Calculated properties

r2SCAN+rVV10 run on Sr2MnAs2 (Ibam) finished: quadrupole coupling size (Mn) = 7.82 MHz, highest NQR line (Mn) = 2.22 MHz, field gradient Vzz (As) = -1.63 ×10²¹ V/m², field gradient's asymmetry (As) = 0.63, quadrupole coupling size (As) = 12.2 MHz, highest NQR line (As) = 6.51 MHz